* Pb3SnSe2Te2 [R3m]: HSE06 computed minimum vertical band gap 0.676 eV
* Zn2KBO3Cl2 [R32]: r2SCAN+D3(BJ)-ATM computed minimum vertical band gap 4.778 eV
* antimony trifluoride (SbF3) [Ama2], pressurized to 2 GPa: GW (G₀W₀@PBEsol) computed minimum vertical band gap 7.232 eV
* Pt2TiS3Se3 [Cm], (001) biaxial strain, ε = -0.75%: RS-DDH computed minimum vertical band gap 0.963 eV
* ordered Si0.5Ge0.25Sn0.25 [Cm], -1% axial strain in the [010] direction: HSE06 computed minimum vertical band gap 0.689 eV, elastic strain energy 0.965 meV per atom, σ (uniaxial, tension positive) -1.252 GPa
* magnesium zinc oxide Mg2ZnO3 [P3m1]: PBEsol computed minimum vertical band gap 1.929 eV
* GeSc2Te4 [R-3m]: DD-RSH-CAM computed minimum vertical band gap 1.474 eV
* cesium strontium iodide (CsSrI3) [Cmcm]: HSE06 computed minimum vertical band gap 4.877 eV
* aluminum antimonide (AlSb) [F-43m]: TASK computed minimum vertical band gap 2.959 eV [measured: smallest direct gap 2.32 eV (zincblende, 77 K, optical)]
* aluminum gallium tin iodide AlGaSnI6 [R3]: GLLB-SC computed minimum vertical band gap 3.410 eV
* ordered Hf0.5Ti0.5O2 [I4_1md]: DD-PBE0+SOC computed minimum vertical band gap 4.317 eV
* TiGe3C4 [P3m1]: HSE06 computed minimum vertical band gap 2.411 eV
* rubidium yttrium ruthenium hydride RbYRuH6 [F-43m]: N12 computed minimum vertical band gap 2.248 eV
* cesium sodium indium bromide Cs2NaInBr4 [P2/m]: r2SCAN computed minimum vertical band gap 3.283 eV
* Al3P2As [I-4m2], (110) biaxial strain, ε = -0.5%: SCAN computed minimum vertical band gap 2.164 eV
* CaHOBr [P63mc], on the lattice of SrHOBr: PBEsol computed minimum vertical band gap 4.044 eV